Relaxed structures from a DFT study of W substituting for Al at the coincidence interface of RuAl(110) with Ta-terminated WC-type TaN(0001)

They can include metastable forms and reference structures, such as a clean host or a free molecule. Learned potentials proposed many of the starting structures, and made any amorphous part.

A periodic cell (Al71N60Ru72Ta80W), relaxed in r2SCAN with the first 64 atoms held:
284
Lattice="5.9655 8.4365 0 -11.931 8.4365 0 0.6049 -0.4314 24.0188" pbc="T T T"
Ru -0.198 3.877 0.05
Ru 2.674 3.873 0.046
Ru -9.371 7.977 0.029
Ru 2.785 8.096 0.05
Ru 5.657 8.091 0.046
Ru -6.388 12.195 0.029
Ru -3.021 3.96 0.136
Ru -6.536 7.944 0.085
Ru -0.039 8.178 0.136
Ru -3.553 12.163 0.085
Al -7.869 5.762 0.229
Al -4.887 9.981 0.229
Al 1.196 1.733 0.281
Al -4.742 5.963 0.293
Al 4.179 5.951 0.281
Al -1.648 6.105 0.28
Al -1.759 10.181 0.293
Al 1.334 10.323 0.28
Al -1.744 1.773 0.514
Al 1.239 5.992 0.514
Al -7.832 10.123 0.498
Al -4.849 14.341 0.498
N -7.121 5.087 20.329
N -4.138 9.305 20.329
N 0.288 2.91 20.411
N 2.993 4.179 20.408
N -2.124 4.574 20.388
N 0.577 5.854 20.417
N -4.454 6.329 20.361
N -9.497 6.762 20.38
N 3.271 7.128 20.411
N -1.829 7.568 20.38
N -6.803 8.029 20.374
N 5.976 8.397 20.408
N 0.858 8.792 20.388
N -9.223 9.69 20.395
N 3.56 10.072 20.417
N -1.472 10.547 20.361
N -6.514 10.981 20.38
N 1.154 11.786 20.38
N -3.82 12.247 20.374
N -6.24 13.908 20.395
Ta -5.48 4.962 21.841
Ta -7.744 6.663 21.811
Ta -5.074 7.925 21.828
Ta -2.498 9.18 21.841
Ta -4.761 10.881 21.811
Ta -2.091 12.143 21.828
Ta -0.699 1.495 21.908
Ta 2.005 2.802 21.868
Ta -3.192 3.158 21.86
Ta -0.463 4.375 21.855
Ta 2.284 5.713 21.908
Ta -2.798 6.119 21.855
Ta 4.987 7.02 21.868
Ta -0.21 7.376 21.86
Ta -10.173 8.265 21.854
Ta 2.52 8.593 21.855
Ta -7.499 9.578 21.879
Ta 0.185 10.337 21.855
Ta -7.19 12.484 21.854
Ta -4.517 13.796 21.879
Ru -2.602 7.623 24.012
Ru 0.381 11.841 24.012
Al -4.74 3.881 2.287
Ru -6.282 5.933 2.282
Ru -3.243 5.971 2.319
Al -10.756 8.016 2.336
Al -4.775 8.022 2.269
Al -1.756 8.098 2.286
Ru -6.263 10.116 2.331
Ru -3.294 10.151 2.272
Ru -0.26 10.19 2.319
Al -7.773 12.234 2.338
Al -1.792 12.243 2.267
Ru -3.28 14.336 2.336
Ru -0.252 1.736 2.4
Al -1.722 3.861 2.388
Al 1.208 3.876 2.355
Ru -0.289 5.988 2.384
Ru 2.738 5.953 2.41
Al -7.816 8.029 2.368
Al 1.262 8.079 2.389
Al 4.191 8.093 2.354
Ru -9.309 10.161 2.385
Ru 2.693 10.206 2.384
Al -4.833 12.249 2.36
Ru -6.326 14.378 2.39
Al -7.749 5.932 4.448
Al -4.772 5.941 4.433
Ru -9.265 8.05 4.445
Ru -6.251 8.043 4.421
Ru -3.268 8.044 4.407
Ru -0.286 8.067 4.45
Al -7.754 10.147 4.442
Al -4.736 10.146 4.41
Al -1.786 10.157 4.432
Ru -6.273 12.25 4.439
Ru -3.266 12.256 4.408
Ru -0.29 12.267 4.41
Al -1.778 1.742 4.51
Al 1.161 1.734 4.503
Ru -3.272 3.848 4.45
Ru 2.684 3.829 4.462
Ru -0.294 3.858 4.476
Al 4.171 5.949 4.537
Al -1.782 5.957 4.5
Al 1.207 5.958 4.511
Ru 2.693 8.073 4.48
Ru 5.668 8.052 4.457
Al 1.199 10.176 4.503
Al -4.77 14.365 4.463
Al -4.769 3.821 6.548
Al -7.753 8.027 6.49
Al -4.756 8.027 6.521
Al -1.787 8.043 6.548
Al -10.737 8.056 6.549
Ru -6.251 10.15 6.547
Ru -3.292 10.141 6.549
Al -7.745 12.302 6.534
Al -4.759 12.268 6.488
Al -1.79 12.255 6.529
Ru -0.294 1.741 6.614
Al -1.786 3.843 6.603
Al 1.184 3.856 6.562
Ru -6.265 5.928 6.561
Ru -3.281 5.929 6.584
Ru -0.292 5.958 6.623
Ru 2.677 5.958 6.626
Al 1.191 8.065 6.602
Al 4.182 8.062 6.57
Ru -9.231 10.176 6.57
Ru -0.304 10.152 6.585
Ru 2.695 10.171 6.624
Ru -6.239 14.381 6.586
Ru -3.276 14.374 6.569
Al -4.814 5.881 8.647
Ru -9.203 8.048 8.647
Ru -6.298 8.028 8.635
Al -1.857 10.133 8.643
W -7.723 10.159 8.609
Ru -6.217 12.261 8.636
Ru -3.343 12.257 8.631
Al 1.236 1.742 8.664
Ru -3.297 3.816 8.743
Ru -0.26 3.867 8.726
Ru 2.69 3.866 8.669
Al -7.764 5.893 8.673
Al -1.796 5.91 8.746
Al 4.239 5.968 8.661
Ru -3.284 7.994 8.671
Ru -0.328 8.052 8.743
Ru 2.714 8.085 8.725
Ru 5.68 8.08 8.675
Al -4.756 10.114 8.675
Al 1.183 10.13 8.747
Ru -0.301 12.215 8.67
Al -4.755 14.401 8.69
Al -1.761 1.763 8.76
Al 1.201 6.005 8.764
Al -4.82 7.995 10.528
Al -1.862 12.228 10.514
Al -10.714 8.08 10.552
Al -7.724 12.31 10.552
Al -1.762 3.851 10.742
Al 1.211 8.078 10.744
Al -4.889 3.645 10.787
Al 1.319 3.991 10.775
Al -1.907 7.866 10.789
Al -7.741 8.049 10.757
Al 4.308 8.206 10.768
Al -4.753 12.271 10.752
Ru -0.041 1.846 10.92
Ru -3.547 5.824 10.934
Ru 2.929 6.066 10.907
Ru -0.579 10.054 10.933
Ru -6.382 5.859 10.983
Ru -0.235 5.943 11.045
Ru -3.41 10.078 10.995
Ru -9.162 10.181 10.96
Ru -6.268 10.185 10.958
Ru 2.755 10.16 11.043
Ru -6.173 14.393 10.988
Ru -3.286 14.416 10.974
Ta -0.803 1.469 13.214
Ta 1.93 2.696 13.214
Ta -3.091 3.264 13.211
Ta -0.411 4.424 13.208
Ta -5.355 4.971 13.222
Ta 2.181 5.688 13.212
Ta -2.685 6.225 13.211
Ta -7.785 6.586 13.183
Ta 4.907 6.912 13.21
Ta -0.109 7.483 13.212
Ta -5.111 7.898 13.154
Ta -10.243 8.256 13.16
Ta 2.57 8.642 13.208
Ta -2.372 9.19 13.224
Ta -7.54 9.563 13.181
Ta 0.298 10.443 13.208
Ta -4.801 10.807 13.192
Ta -2.126 12.114 13.15
Ta -7.257 12.469 13.158
Ta -4.559 13.781 13.177
N -7.107 5.08 14.649
N -6.834 8.016 14.639
N -9.254 9.669 14.649
N -6.548 10.941 14.642
N -3.851 12.233 14.64
N -6.272 13.887 14.649
N -3.566 15.157 14.641
N 0.262 2.883 14.681
N -4.734 3.391 14.71
N 2.964 4.171 14.655
N -2.068 4.629 14.692
N 0.556 5.87 14.685
N -4.415 6.34 14.657
N 3.244 7.101 14.68
N -1.751 7.609 14.712
N 5.948 8.389 14.654
N 0.915 8.847 14.692
N -4.125 9.299 14.651
N 3.539 10.088 14.685
N -1.431 10.559 14.656
Ta -0.706 1.502 16.1
Ta 1.981 2.776 16.089
Ta -3.071 3.216 16.102
Ta -0.399 4.462 16.102
Ta -5.443 4.926 16.087
Ta 2.277 5.721 16.1
Ta -2.761 6.183 16.095
Ta -7.835 6.609 16.066
Ta 4.964 6.994 16.088
Ta -0.088 7.435 16.103
Ta -5.143 7.881 16.057
Ta -10.242 8.266 16.066
Ta 2.584 8.68 16.102
Ta -2.46 9.145 16.088
Ta -7.547 9.546 16.072
Ta 0.222 10.401 16.095
Ta -4.853 10.828 16.068
Ta -2.16 12.1 16.056
Ta -7.259 12.484 16.066
Ta -4.564 13.765 16.071
N 0.295 2.91 17.542
N 2.986 4.186 17.534
N -2.083 4.613 17.538
N -7.141 5.062 17.505
N 0.597 5.868 17.544
N -4.457 6.33 17.516
N -9.534 6.738 17.512
N 3.277 7.129 17.542
N -1.779 7.579 17.532
N -6.838 8.018 17.507
N 5.969 8.404 17.534
N 0.899 8.831 17.538
N -4.158 9.28 17.506
N -9.236 9.677 17.523
N 3.58 10.086 17.544
N -1.474 10.548 17.516
N -6.552 10.956 17.513
N 1.204 11.797 17.532
N -3.855 12.237 17.507
N -6.254 13.896 17.522
Ta -7.831 6.616 18.94
Ta -5.145 7.881 18.943
Ta -4.848 10.835 18.941
Ta -2.162 12.1 18.943
Ta -0.701 1.506 18.997
Ta 1.992 2.782 18.977
Ta -3.088 3.194 18.978
Ta -0.405 4.46 18.983
Ta -5.451 4.919 18.954
Ta 2.282 5.724 18.997
Ta -2.779 6.162 18.967
Ta 4.975 7 18.977
Ta -0.105 7.413 18.978
Ta -10.228 8.283 18.965
Ta 2.578 8.678 18.983
Ta -2.468 9.137 18.954
Ta -7.534 9.562 18.969
Ta 0.203 10.381 18.967
Ta -7.246 12.502 18.965
Ta -4.551 13.78 18.968

A periodic cell (Al71N60Ru72Ta80W), relaxed in r2SCAN with the first 64 atoms held:
284
Lattice="5.9655 8.4365 0 -11.931 8.4365 0 0.6049 -0.4314 24.0188" pbc="T T T"
Ru -0.198 3.877 0.05
Ru 2.674 3.873 0.046
Ru -9.371 7.977 0.029
Ru 2.785 8.096 0.05
Ru 5.657 8.091 0.046
Ru -6.388 12.195 0.029
Ru -3.021 3.96 0.136
Ru -6.536 7.944 0.085
Ru -0.039 8.178 0.136
Ru -3.553 12.163 0.085
Al -7.869 5.762 0.229
Al -4.887 9.981 0.229
Al 1.196 1.733 0.281
Al -4.742 5.963 0.293
Al 4.179 5.951 0.281
Al -1.648 6.105 0.28
Al -1.759 10.181 0.293
Al 1.334 10.323 0.28
Al -1.744 1.773 0.514
Al 1.239 5.992 0.514
Al -7.832 10.123 0.498
Al -4.849 14.341 0.498
N -7.121 5.087 20.329
N -4.138 9.305 20.329
N 0.288 2.91 20.411
N 2.993 4.179 20.408
N -2.124 4.574 20.388
N 0.577 5.854 20.417
N -4.454 6.329 20.361
N -9.497 6.762 20.38
N 3.271 7.128 20.411
N -1.829 7.568 20.38
N -6.803 8.029 20.374
N 5.976 8.397 20.408
N 0.858 8.792 20.388
N -9.223 9.69 20.395
N 3.56 10.072 20.417
N -1.472 10.547 20.361
N -6.514 10.981 20.38
N 1.154 11.786 20.38
N -3.82 12.247 20.374
N -6.24 13.908 20.395
Ta -5.48 4.962 21.841
Ta -7.744 6.663 21.811
Ta -5.074 7.925 21.828
Ta -2.498 9.18 21.841
Ta -4.761 10.881 21.811
Ta -2.091 12.143 21.828
Ta -0.699 1.495 21.908
Ta 2.005 2.802 21.868
Ta -3.192 3.158 21.86
Ta -0.463 4.375 21.855
Ta 2.284 5.713 21.908
Ta -2.798 6.119 21.855
Ta 4.987 7.02 21.868
Ta -0.21 7.376 21.86
Ta -10.173 8.265 21.854
Ta 2.52 8.593 21.855
Ta -7.499 9.578 21.879
Ta 0.185 10.337 21.855
Ta -7.19 12.484 21.854
Ta -4.517 13.796 21.879
Ru -2.602 7.623 24.012
Ru 0.381 11.841 24.012
Al -4.74 3.881 2.295
Ru -6.282 5.933 2.276
Ru -3.242 5.972 2.312
Al -10.757 8.018 2.332
Al -4.775 8.023 2.274
Al -1.757 8.1 2.289
Ru -6.265 10.114 2.336
Ru -3.3 10.149 2.281
Ru -0.259 10.193 2.319
Al -7.773 12.235 2.333
Al -1.794 12.24 2.268
Ru -3.286 14.335 2.328
Ru -0.243 1.738 2.409
Al -1.717 3.862 2.387
Al 1.214 3.879 2.353
Ru -0.282 5.989 2.377
Ru 2.74 5.958 2.41
Al -7.817 8.03 2.361
Al 1.265 8.083 2.388
Al 4.194 8.098 2.355
Ru -9.308 10.164 2.39
Ru 2.695 10.209 2.384
Al -4.836 12.245 2.358
Ru -6.325 14.381 2.39
Al -7.775 5.931 4.414
Al -4.767 5.942 4.41
Ru -9.264 8.047 4.432
Ru -6.256 8.026 4.418
Ru -3.267 8.043 4.418
Ru -0.281 8.074 4.449
Al -4.767 10.146 4.446
Al -1.785 10.161 4.432
Ru -6.279 12.262 4.436
Ru -3.276 12.252 4.406
Ru -0.295 12.28 4.417
Al -1.777 1.746 4.511
Al 1.193 1.738 4.535
Ru 2.695 3.842 4.458
Ru -3.263 3.859 4.454
Ru -0.281 3.855 4.473
Al -1.756 5.962 4.468
Al 1.208 5.963 4.513
Al 4.175 5.957 4.54
Ru 2.696 8.077 4.479
Ru 5.674 8.06 4.458
Al -7.75 10.146 4.462
Al 1.202 10.183 4.5
Al -4.769 14.368 4.463
Al -4.765 3.8 6.524
Ru -6.272 5.923 6.549
Al -7.759 8.053 6.487
Al -4.769 8.055 6.513
Al -1.777 8.05 6.547
Al -1.806 12.247 6.516
Al -4.766 12.262 6.493
Ru -0.293 1.745 6.616
Al -1.771 3.84 6.592
Al 1.198 3.856 6.567
Ru -3.279 5.931 6.579
Ru -0.298 5.96 6.622
Ru 2.685 5.968 6.621
Al -10.719 8.065 6.553
Al 1.193 8.069 6.604
Al 4.186 8.07 6.569
Ru -6.261 10.148 6.569
Ru -3.285 10.14 6.557
Ru -9.221 10.179 6.58
Ru -0.301 10.161 6.593
Ru 2.701 10.177 6.63
Al -7.739 12.287 6.554
Ru -6.234 14.392 6.582
Ru -3.264 14.371 6.56
W -4.823 5.894 8.592
Ru -6.314 8.043 8.631
Ru -9.179 8.059 8.631
Al -1.859 10.133 8.65
Ru -6.204 12.275 8.634
Ru -3.327 12.259 8.631
Al 1.266 1.749 8.661
Ru -3.299 3.823 8.735
Ru -0.271 3.864 8.726
Ru 2.69 3.882 8.671
Al -7.787 5.908 8.683
Al 4.249 5.967 8.664
Ru -3.286 8.006 8.676
Ru -0.327 8.053 8.742
Ru 2.718 8.084 8.728
Ru 5.686 8.085 8.671
Al -4.783 10.133 8.672
Al 1.187 10.126 8.749
Al -7.742 10.219 8.688
Ru -0.307 12.222 8.663
Al -4.743 14.413 8.685
Al -1.74 1.747 8.76
Al -1.778 5.918 8.755
Al 1.215 5.994 8.76
Al -4.84 8.02 10.534
Al -10.682 8.097 10.529
Al -1.864 12.234 10.525
Al -7.708 12.322 10.531
Al -1.757 3.849 10.748
Al 1.212 8.08 10.742
Al -4.759 12.275 10.746
Al -4.878 3.658 10.792
Al 1.332 3.998 10.768
Al -1.886 7.878 10.795
Al -7.752 8.061 10.753
Al 4.322 8.212 10.769
Ru -0.036 1.851 10.915
Ru -3.517 5.837 10.93
Ru 2.941 6.077 10.916
Ru -0.566 10.069 10.928
Ru -6.37 5.875 10.962
Ru -0.233 5.946 11.044
Ru -3.398 10.079 10.984
Ru -9.144 10.204 10.993
Ru -6.269 10.194 10.979
Ru 2.757 10.163 11.035
Ru -6.156 14.417 10.993
Ru -3.277 14.413 10.985
Ta -0.807 1.469 13.21
Ta 1.92 2.695 13.21
Ta -3.092 3.273 13.211
Ta -0.413 4.429 13.208
Ta -5.355 4.974 13.225
Ta 2.18 5.687 13.212
Ta -2.682 6.234 13.232
Ta -7.792 6.584 13.187
Ta 4.903 6.911 13.21
Ta -0.108 7.486 13.214
Ta -5.109 7.886 13.155
Ta -10.248 8.254 13.152
Ta 2.569 8.644 13.205
Ta -2.373 9.191 13.224
Ta -7.545 9.561 13.178
Ta 0.3 10.446 13.211
Ta -4.803 10.804 13.183
Ta -2.13 12.115 13.156
Ta -7.264 12.47 13.153
Ta -4.561 13.778 13.179
N -6.836 8.013 14.64
N -9.257 9.668 14.648
N -6.55 10.938 14.639
N -3.853 12.231 14.641
N -6.274 13.886 14.649
N -3.567 15.158 14.639
N 0.259 2.884 14.68
N -4.734 3.392 14.711
N 2.963 4.17 14.653
N -2.069 4.63 14.696
N -7.109 5.08 14.652
N 0.556 5.87 14.686
N -4.414 6.341 14.663
N 3.243 7.101 14.68
N -1.751 7.611 14.716
N 5.944 8.389 14.651
N 0.915 8.849 14.694
N -4.126 9.299 14.651
N 3.538 10.089 14.684
N -1.431 10.559 14.657
Ta -0.707 1.502 16.099
Ta 1.98 2.775 16.088
Ta -3.071 3.216 16.103
Ta -0.399 4.462 16.103
Ta -5.444 4.927 16.089
Ta 2.276 5.72 16.099
Ta -2.761 6.184 16.1
Ta -7.837 6.609 16.067
Ta 4.963 6.994 16.088
Ta -0.087 7.435 16.104
Ta -5.145 7.882 16.058
Ta -10.244 8.266 16.064
Ta 2.583 8.68 16.101
Ta -2.461 9.146 16.089
Ta -7.549 9.546 16.07
Ta 0.222 10.402 16.096
Ta -4.854 10.828 16.066
Ta -2.161 12.1 16.058
Ta -7.261 12.484 16.064
Ta -4.566 13.764 16.071
N 0.294 2.91 17.542
N 2.985 4.186 17.533
N -2.084 4.613 17.54
N -7.142 5.062 17.506
N 0.597 5.868 17.544
N -4.458 6.33 17.518
N 3.277 7.129 17.542
N -1.779 7.58 17.534
N -6.839 8.018 17.507
N 5.968 8.404 17.533
N 0.899 8.832 17.539
N -4.159 9.28 17.505
N -9.238 9.677 17.522
N 3.58 10.086 17.543
N -1.474 10.548 17.516
N -6.553 10.956 17.511
N 1.203 11.798 17.533
N -3.856 12.236 17.507
N -6.255 13.895 17.522
N -3.57 15.175 17.512
Ta -7.832 6.616 18.941
Ta -5.145 7.882 18.944
Ta -4.849 10.835 18.94
Ta -2.162 12.1 18.943
Ta -0.701 1.505 18.996
Ta 1.992 2.782 18.976
Ta -3.088 3.194 18.978
Ta -0.405 4.46 18.983
Ta -5.451 4.919 18.955
Ta 2.282 5.724 18.997
Ta -2.78 6.162 18.968
Ta 4.974 7 18.976
Ta -0.106 7.413 18.979
Ta -10.229 8.283 18.964
Ta 2.578 8.678 18.983
Ta -2.468 9.138 18.955
Ta -7.535 9.562 18.968
Ta 0.203 10.381 18.967
Ta -7.246 12.502 18.964
Ta -4.552 13.78 18.968

A periodic cell (Al71N60Ru72Ta80W), relaxed in r2SCAN with the first 64 atoms held:
284
Lattice="5.9655 8.4365 0 -11.931 8.4365 0 0.6049 -0.4314 24.0188" pbc="T T T"
Ru -0.198 3.877 0.05
Ru 2.674 3.873 0.046
Ru -9.371 7.977 0.029
Ru 2.785 8.096 0.05
Ru 5.657 8.091 0.046
Ru -6.388 12.195 0.029
Ru -3.021 3.96 0.136
Ru -6.536 7.944 0.085
Ru -0.039 8.178 0.136
Ru -3.553 12.163 0.085
Al -7.869 5.762 0.229
Al -4.887 9.981 0.229
Al 1.196 1.733 0.281
Al -4.742 5.963 0.293
Al 4.179 5.951 0.281
Al -1.648 6.105 0.28
Al -1.759 10.181 0.293
Al 1.334 10.323 0.28
Al -1.744 1.773 0.514
Al 1.239 5.992 0.514
Al -7.832 10.123 0.498
Al -4.849 14.341 0.498
N -7.121 5.087 20.329
N -4.138 9.305 20.329
N 0.288 2.91 20.411
N 2.993 4.179 20.408
N -2.124 4.574 20.388
N 0.577 5.854 20.417
N -4.454 6.329 20.361
N -9.497 6.762 20.38
N 3.271 7.128 20.411
N -1.829 7.568 20.38
N -6.803 8.029 20.374
N 5.976 8.397 20.408
N 0.858 8.792 20.388
N -9.223 9.69 20.395
N 3.56 10.072 20.417
N -1.472 10.547 20.361
N -6.514 10.981 20.38
N 1.154 11.786 20.38
N -3.82 12.247 20.374
N -6.24 13.908 20.395
Ta -5.48 4.962 21.841
Ta -7.744 6.663 21.811
Ta -5.074 7.925 21.828
Ta -2.498 9.18 21.841
Ta -4.761 10.881 21.811
Ta -2.091 12.143 21.828
Ta -0.699 1.495 21.908
Ta 2.005 2.802 21.868
Ta -3.192 3.158 21.86
Ta -0.463 4.375 21.855
Ta 2.284 5.713 21.908
Ta -2.798 6.119 21.855
Ta 4.987 7.02 21.868
Ta -0.21 7.376 21.86
Ta -10.173 8.265 21.854
Ta 2.52 8.593 21.855
Ta -7.499 9.578 21.879
Ta 0.185 10.337 21.855
Ta -7.19 12.484 21.854
Ta -4.517 13.796 21.879
Ru -2.602 7.623 24.012
Ru 0.381 11.841 24.012
Al -4.741 3.882 2.287
Ru -6.282 5.932 2.281
Ru -3.242 5.974 2.319
Al -10.755 8.019 2.339
Al -4.774 8.022 2.267
Al -1.757 8.1 2.288
Ru -6.256 10.118 2.326
Ru -3.299 10.152 2.282
Ru -0.261 10.191 2.319
Al -7.772 12.238 2.333
Al -1.793 12.242 2.268
Ru -3.279 14.338 2.336
Ru -0.247 1.739 2.402
Al -1.722 3.862 2.389
Al 1.21 3.878 2.362
Ru -0.29 5.988 2.385
Ru 2.737 5.955 2.409
Al -7.815 8.031 2.361
Al 1.261 8.078 2.389
Al 4.192 8.095 2.355
Ru -9.305 10.164 2.384
Ru 2.688 10.207 2.376
Al -4.831 12.252 2.36
Ru -6.324 14.384 2.39
Ru -3.275 3.856 4.447
Al -7.752 5.934 4.449
Al -4.768 5.944 4.431
Ru -6.248 8.034 4.408
Ru -9.257 8.055 4.442
Ru -3.271 8.053 4.41
Al -7.724 10.148 4.427
Al -4.767 10.15 4.449
Al -1.785 10.162 4.434
Ru -6.273 12.267 4.432
Ru -3.269 12.257 4.411
Ru -0.29 12.272 4.41
Al -1.802 1.747 4.476
Al 1.19 1.74 4.51
Ru 2.696 3.832 4.466
Ru -0.294 3.852 4.484
Al -1.781 5.961 4.503
Al 1.206 5.961 4.51
Al 4.173 5.957 4.537
Ru -0.288 8.07 4.45
Ru 2.69 8.074 4.478
Ru 5.669 8.07 4.463
Al 1.199 10.181 4.503
Al -4.769 14.372 4.461
Al -4.764 3.822 6.549
Al 1.197 3.879 6.549
Al -10.726 8.048 6.539
Al -7.741 8.037 6.487
Al -4.773 8.044 6.528
Al -1.787 8.045 6.549
Al -7.724 12.296 6.544
Al -4.77 12.265 6.493
Al -1.788 12.259 6.527
Ru -0.299 1.751 6.606
Al -1.802 3.861 6.595
Ru -6.263 5.924 6.551
Ru -3.29 5.942 6.584
Ru -0.292 5.959 6.631
Ru 2.683 5.962 6.625
Al 1.194 8.071 6.604
Al 4.176 8.064 6.567
Ru -3.285 10.147 6.552
Ru -9.218 10.178 6.573
Ru -6.27 10.153 6.561
Ru -0.302 10.156 6.588
Ru 2.706 10.177 6.62
Ru -6.238 14.398 6.585
Ru -3.273 14.376 6.568
W 1.256 1.771 8.608
Al -4.837 5.919 8.645
Ru -6.327 8.037 8.627
Ru -9.193 8.055 8.637
Al -1.855 10.137 8.646
Ru -6.212 12.272 8.638
Ru -3.335 12.259 8.627
Ru -3.297 3.836 8.744
Ru -0.268 3.874 8.724
Ru 2.708 3.876 8.668
Al -7.748 5.881 8.673
Al -1.819 5.94 8.745
Al 4.253 5.972 8.665
Ru -3.287 8.013 8.671
Ru -0.32 8.053 8.745
Ru 2.724 8.085 8.725
Ru 5.681 8.093 8.678
Al -4.782 10.123 8.671
Al 1.191 10.132 8.745
Al -7.706 10.192 8.695
Ru -0.291 12.216 8.67
Al -4.746 14.404 8.684
Al -1.781 1.773 8.765
Al 1.219 6.001 8.764
Al -4.847 8.014 10.513
Al -1.858 12.225 10.513
Al -7.699 12.312 10.544
Al -10.694 8.081 10.553
Al 1.218 8.074 10.742
Al -4.752 12.274 10.745
Al -4.884 3.648 10.787
Al -1.776 3.867 10.751
Al 1.323 3.986 10.775
Al -1.907 7.87 10.788
Al -7.731 8.054 10.753
Al 4.295 8.201 10.773
Ru -0.071 1.844 10.914
Ru -3.559 5.842 10.931
Ru 2.936 6.058 10.911
Ru -0.57 10.053 10.929
Ru -6.384 5.856 10.992
Ru -0.231 5.943 11.036
Ru -3.404 10.077 10.992
Ru -9.154 10.191 10.966
Ru -6.271 10.195 10.986
Ru 2.759 10.161 11.048
Ru -6.164 14.411 10.988
Ru -3.281 14.417 10.976
Ta -0.803 1.464 13.233
Ta 1.927 2.695 13.214
Ta -3.088 3.263 13.214
Ta -0.412 4.417 13.207
Ta -5.354 4.969 13.223
Ta 2.178 5.685 13.213
Ta -2.684 6.226 13.208
Ta -7.786 6.584 13.184
Ta 4.901 6.91 13.21
Ta -0.108 7.482 13.211
Ta -5.109 7.895 13.151
Ta -10.24 8.26 13.159
Ta 2.569 8.642 13.209
Ta -2.373 9.189 13.223
Ta -7.539 9.561 13.184
Ta 0.296 10.443 13.209
Ta -4.802 10.805 13.184
Ta -2.127 12.114 13.15
Ta -7.263 12.47 13.158
Ta -4.56 13.778 13.177
N -7.108 5.08 14.649
N -6.833 8.014 14.64
N -4.125 9.298 14.649
N -6.549 10.938 14.641
N -3.851 12.233 14.639
N -6.273 13.886 14.649
N -3.567 15.157 14.639
N 0.26 2.881 14.684
N -4.734 3.39 14.712
N 2.962 4.168 14.655
N -2.067 4.628 14.693
N 0.554 5.869 14.685
N -4.414 6.34 14.656
N 3.243 7.099 14.682
N -1.752 7.608 14.71
N 5.945 8.388 14.659
N 0.914 8.847 14.694
N -9.255 9.666 14.652
N 3.537 10.087 14.69
N -1.432 10.558 14.657
Ta -0.706 1.501 16.105
Ta 1.98 2.775 16.09
Ta -3.071 3.216 16.104
Ta -0.399 4.461 16.102
Ta -5.443 4.926 16.087
Ta 2.276 5.719 16.1
Ta -2.761 6.183 16.094
Ta -7.836 6.609 16.066
Ta 4.963 6.992 16.09
Ta -0.088 7.434 16.102
Ta -5.143 7.881 16.056
Ta -10.243 8.264 16.067
Ta 2.583 8.678 16.103
Ta -2.46 9.144 16.087
Ta -7.547 9.545 16.073
Ta 0.222 10.401 16.095
Ta -4.853 10.827 16.066
Ta -2.161 12.099 16.056
Ta -7.261 12.483 16.066
Ta -4.565 13.764 16.07
N 0.294 2.91 17.544
N 2.985 4.185 17.534
N -2.084 4.613 17.539
N -7.141 5.061 17.504
N 0.597 5.867 17.544
N -4.457 6.329 17.515
N 3.276 7.128 17.543
N -1.779 7.579 17.532
N -6.838 8.017 17.507
N 5.968 8.403 17.535
N 0.899 8.831 17.539
N -4.158 9.28 17.505
N -9.237 9.676 17.523
N 3.579 10.085 17.546
N -1.474 10.548 17.516
N -6.552 10.956 17.512
N 1.203 11.797 17.532
N -3.855 12.236 17.506
N -6.254 13.894 17.522
N -3.569 15.174 17.512
Ta -7.831 6.616 18.94
Ta -5.145 7.881 18.943
Ta -4.848 10.834 18.94
Ta -2.162 12.099 18.943
Ta -0.701 1.505 18.998
Ta 1.992 2.781 18.977
Ta -3.088 3.194 18.979
Ta -0.405 4.46 18.984
Ta -5.451 4.919 18.954
Ta 2.281 5.724 18.997
Ta -2.78 6.162 18.967
Ta 4.975 6.999 18.977
Ta -0.106 7.412 18.978
Ta -10.228 8.283 18.965
Ta 2.577 8.677 18.984
Ta -2.468 9.137 18.954
Ta -7.534 9.562 18.969
Ta 0.203 10.38 18.967
Ta -7.246 12.501 18.965
Ta -4.552 13.78 18.968
